Calculated properties

With r2SCAN, harmonic, we obtain for RbTaF6 (rubidium tantalum fluoride) (Fm-3m) a lowest Γ-point optical phonon frequency (r2SCAN, negative if imaginary) of 14 1/cm, a highest q = 0 phonon frequency from the analytic part of the r2SCAN dynamical matrix of 693 1/cm, a r2SCAN frequency of the softest cell-doubling mode (imaginary shown as negative) of 11 1/cm, a frequency of the most unstable phonon mode from r2SCAN (negative, or 0 if all modes are stable) of 0 1/cm, a highest lattice vibrational frequency from the r2SCAN meta-GGA of 693 1/cm and a centre of gravity of the r²SCAN vibrational density of states of 245 1/cm.
Calculations on LiBaInSb2 (I-4m2) (element: Ba) with r2SCAN+rVV10, harmonic yield a lowest Γ-point optical phonon frequency (r2SCAN, negative if imaginary) of 59 1/cm, a highest q = 0 phonon frequency from the analytic part of the r2SCAN dynamical matrix of 295 1/cm, a r2SCAN frequency of the softest cell-doubling mode (imaginary shown as negative) of 29 1/cm, a frequency of the most unstable phonon mode from r2SCAN (negative, or 0 if all modes are stable) of 0 1/cm, a highest lattice vibrational frequency from the r2SCAN meta-GGA of 310 1/cm and a centre of gravity of the r²SCAN vibrational density of states of 129 1/cm.
Calculations on TlBa2TaO6 (thallium barium tantalum oxide) (Fm-3m) with r2SCAN+rVV10, harmonic yield a lowest Γ-point optical phonon frequency (r2SCAN, negative if imaginary) of -89 1/cm, a highest q = 0 phonon frequency from the analytic part of the r2SCAN dynamical matrix of 818 1/cm, a r2SCAN frequency of the softest cell-doubling mode (imaginary shown as negative) of -46 1/cm, a frequency of the most unstable phonon mode from r2SCAN (negative, or 0 if all modes are stable) of -89 1/cm, a highest lattice vibrational frequency from the r2SCAN meta-GGA of 818 1/cm and a wavenumber of the octahedral tilting mode at the r2SCAN level (negative when imaginary) of -89 1/cm.
With r2SCAN, harmonic, we obtain for KAlF4 (potassium aluminum fluoride) (P4/mmm) a lowest Γ-point optical phonon frequency (r2SCAN, negative if imaginary) of -78 1/cm, a highest q = 0 phonon frequency from the analytic part of the r2SCAN dynamical matrix of 707 1/cm, a r2SCAN frequency of the softest cell-doubling mode (imaginary shown as negative) of -105 1/cm, a frequency of the most unstable phonon mode from r2SCAN (negative, or 0 if all modes are stable) of -105 1/cm and a highest lattice vibrational frequency from the r2SCAN meta-GGA of 793 1/cm.
With r2SCAN, harmonic, we obtain for Heusler LaCu2In (element: Cu) a lowest Γ-point optical phonon frequency (r2SCAN, negative if imaginary) of 80 1/cm, a highest q = 0 phonon frequency from the analytic part of the r2SCAN dynamical matrix of 152 1/cm, a r2SCAN frequency of the softest cell-doubling mode (imaginary shown as negative) of 5 1/cm, a frequency of the most unstable phonon mode from r2SCAN (negative, or 0 if all modes are stable) of 0 1/cm, a highest lattice vibrational frequency from the r2SCAN meta-GGA of 154 1/cm and a centre of gravity of the r²SCAN vibrational density of states of 96 1/cm.
Calculations on ZrTiB4 (P6/mmm) with r2SCAN, harmonic yield a lowest Γ-point optical phonon frequency (r2SCAN, negative if imaginary) of 249 1/cm, a highest q = 0 phonon frequency from the analytic part of the r2SCAN dynamical matrix of 840 1/cm, a r2SCAN frequency of the softest cell-doubling mode (imaginary shown as negative) of 143 1/cm, a frequency of the most unstable phonon mode from r2SCAN (negative, or 0 if all modes are stable) of 0 1/cm, a highest lattice vibrational frequency from the r2SCAN meta-GGA of 848 1/cm and a centre of gravity of the r²SCAN vibrational density of states of 518 1/cm.
With r2SCAN, harmonic, we obtain for SrSb (strontium antimonide) (P-6m2) a lowest Γ-point optical phonon frequency (r2SCAN, negative if imaginary) of 81 1/cm, a highest q = 0 phonon frequency from the analytic part of the r2SCAN dynamical matrix of 140 1/cm, a r2SCAN frequency of the softest cell-doubling mode (imaginary shown as negative) of 44 1/cm, a frequency of the most unstable phonon mode from r2SCAN (negative, or 0 if all modes are stable) of 0 1/cm, a highest lattice vibrational frequency from the r2SCAN meta-GGA of 148 1/cm and a centre of gravity of the r²SCAN vibrational density of states of 97 1/cm.
With r2SCAN, harmonic, we obtain for SrCa(CO3)2 (R-3) a lowest Γ-point optical phonon frequency (r2SCAN, negative if imaginary) of 48 1/cm, a highest q = 0 phonon frequency from the analytic part of the r2SCAN dynamical matrix of 1442 1/cm, a r2SCAN frequency of the softest cell-doubling mode (imaginary shown as negative) of -51 1/cm, a frequency of the most unstable phonon mode from r2SCAN (negative, or 0 if all modes are stable) of -51 1/cm and a highest lattice vibrational frequency from the r2SCAN meta-GGA of 1553 1/cm.